Computed values

Crystal & Symmetry & Case & Theory & Result \\
\hline
PtCoO2 & R-3m & -1.5% uniaxial strain along [11-20] & PET-OMat-S (machine-learned potential) & strain energy per atom 2.068 meV atom⁻¹; applied uniaxial stress (σ > 0 for tension) -4.185 GPa \\
Hf4P2Se3SCl2 & - & 2D form & DFT-r2SCAN & calculated band gap 0.47 eV \\
Al2TeSe & R3m & - & PBE+D4 & elastic stiffness coefficient c13 11.43 GPa; elastic stiffness coefficient c33 35.08 GPa; elastic stiffness coefficient c44 9.47 GPa; Poisson's ratio (Voigt–Reuss–Hill average) 0.251 \\
HfSi3O8 & P2, monoclinic & - & DFT-PBE & shortest O–neighbor distance in the first coordination shell 1.717 angstrom; longest O bond length in the first coordination shell 2.023 angstrom \\
W3TiSi8 & Immm & - & PET-OMat-S (machine-learned potential) & ΔH_f -0.36 eV per atom \\
rutile SnO2 & P42/mnm & -0.75% uniaxial strain along [100] & DFT-PBEsol & strain energy per atom 0.261 meV atom⁻¹; applied uniaxial stress (σ > 0 for tension) -0.836 GPa \\
NbWMo2S8 & Pmm2, orthorhombic & applied [100]–[001] shear of +4.5% & rev-vdW-DF2 & density of electronic states g(E) within roughly 0.4 eV on either side of the Fermi level 0.303 states/eV per atom; strain energy per atom 8.914 meV atom⁻¹; shear stress σ_s 3.553 GPa \\
KNbH3 & Pm-3m, cubic & -2% (111) biaxial strain & DFT-PBEsol & lowest optical phonon frequency at Γ (imaginary shown as negative) 176.8 1/cm \\
rutile NbO2 & P42/mnm, tetragonal & - & vdW-DF2 & density of electronic states g(E) within roughly 0.2 eV on either side of the Fermi level 0.617 states/eV per atom; energy relative to the C2/m phase -10.41 meV atom⁻¹ \\
GeTiO3 & Pm-3m & - & DFT-PBE & lowest optical phonon frequency at Γ (imaginary shown as negative) -236.1 1/cm \\
ScZnInO4 & R3m & +1% biaxial strain in the (0001) plane & DFT-PBEsol & calculated minimum direct band gap 1.764 eV \\
Pb2MnO4 & Fmmm & - & DFT-PBEsol & net magnetic moment μ 0.00 μ_B/atom \\